DFT results

With r2SCAN+rVV10, we obtain for the reaction Ge-S + H2 → Ge-H + H-S of one molecule with one Ge-S bond in amorphous GeS2 (at one 2.25 Å bond picked for a low transition state, with the attacked Ge bonded to 4 S, and the leaving S to 2 Ge at an angle of 104° to the bond, at the transition state) (remark: a learned potential made the glass; other bonds change too; the highest of 2 saddles; a higher saddle may lie on the way) a Ge–S distance (attacked atom to leaving atom) of 3.68 angstrom, a d(Ge–H) between the attacked atom and the attacking atom from the molecule of 2.07 angstrom, a d(H_attacking–H_transferred) of 0.79 angstrom and a separation between the departing sulfur and the hydrogen being transferred of 2.20 angstrom.